PdTaF₆ [I4/mmm] / DFT-r2SCAN / field gradient Vzz (Ta) 12.3 ×10²¹ V/m² / field gradient's asymmetry (Ta) 0.00 / quadrupole coupling size (Ta) 943 MHz / highest NQR line (Ta) 202 MHz